| Crystal | System | Method | Remark | Reaction energy from the separated reactants to the adsorbed products [eV] |
|---|---|---|---|---|
| OH-terminated amorphous HfO2 (6.7 OH nm⁻²) | reaction O-[C6H11]* + MoO2Cl2 → O-MoOCl2(O[C6H11])* at a full inhibitor layer of 3-hexyne (bound by hexyne + H* → C6H11*; 2.5 per nm²), less one molecule per cell,, simulation cell cross-section 1.19 nm² | HSE06-D3(BJ)//r2SCAN+rVV10 | not checked against measurements; one patch of a glass that a learned potential made | -0.73 |